Simulation summary

Crystal & System & Theory & Remark & Thermodynamic threshold energy at 0 K [eV] \\
\hline
the gas-phase dissociative electron attachment e⁻ + NI3 → NI2 + I⁻ & - & CCSD(T)//ωB97X-D3(BJ) & not checked against measurements & -1.97 \\
gas-phase dissociative ionization e⁻ + BMe2 → BMe⁺ + CH3 + 2 e⁻ & - & PBE0-D3(BJ)//ωB97X-D3(BJ) & not checked against measurements & 11.98 \\
gas-phase DEA channel ZrCl3(OCH2CF3) + e⁻ → ZrCl3⁻ + OCH2CF3 & - & B2GP-PLYP-D3(BJ)//ωB97X-D3(BJ) & not checked against measurements; a ground state's spin is unsure; spin-contaminated & 3.82 \\
ion-pair production in the gas phase (e + GeOF → GeF⁺ + O⁻ + e) & - & PBE0-D3(BJ)//ωB97X-D3(BJ) & not checked against measurements & 10.18 \\
gas-phase dissociative electron attachment e⁻ + HfMeF3 → HfF3⁻ + CH3 & - & ωB97M-V//ωB97X-D3(BJ) & not checked against measurements & 2.26 \\
gas-phase reaction e + ReOCl2 → ReOCl + Cl⁺ + 2e & - & B2GP-PLYP-D3(BJ)//ωB97X-D3(BJ) & not checked against measurements & 17.27 \\
gas-phase ion-pair formation e⁻ + SiMe(OEt)3 → SiMe(OEt)2⁺ + OEt⁻ + e⁻ & - & r2SCAN-D4//ωB97X-D3(BJ) & not checked against measurements & 9.23 \\
dissociative electron capture by gaseous InHFCl to give InHCl + F⁻ & - & B2GP-PLYP-D3(BJ)//ωB97X-D3(BJ) & not checked against measurements & 1.38 \\
the gas-phase dissociative ionization e⁻ + Zn(dmae) → Zn + dmae⁺ (rearranged) + 2 e⁻ & dmae: 2-dimethylaminoethoxo & ωB97M-V//ωB97X-D3(BJ) & not checked against measurements & 6.45 \\
dissociative electron capture by gaseous CFClBrI to give CFClBr + I⁻ & - & B2GP-PLYP-D3(BJ)//ωB97X-D3(BJ) & not checked against measurements & -1.08 \\
gas-phase dissociative ionization e⁻ + ScCp2 → ScCp + Cp⁺ + 2 e⁻ & - & B2GP-PLYP-D3(BJ)//ωB97X-D3(BJ) & not checked against measurements & 12.84 \\
the gas-phase dissociative ionization e⁻ + CoCp(PH3) → CoCp + PH3⁺ + 2 e⁻ & - & ωB97M-V//ωB97X-D3(BJ) & not checked against measurements & 11.26 \\
gas-phase dissociative ionization e⁻ + Ru(CO)4(PMe3) → Ru(CO)3(PMe3)⁺ + CO + 2 e⁻ & - & r2SCAN-D4//ωB97X-D3(BJ) & not checked against measurements & 8.37 \\
gas-phase CO⁺ formation via e⁻ + RhF(CO)2 → RhF(CO) + CO⁺ + 2e⁻ & - & B2GP-PLYP-D3(BJ)//ωB97X-D3(BJ) & not checked against measurements; a ground state's spin is unsure & 16.09 \\
dissociative electron capture by gaseous SiFBr3 to give SiFBr2 + Br⁻ & - & CCSD(T)//ωB97X-D3(BJ) & not checked against measurements & 0.66 \\
YH⁺ + H + 2e⁻ channel in electron ionization of gaseous YH2 & - & ωB97M-V//ωB97X-D3(BJ) & not checked against measurements & 8.92 \\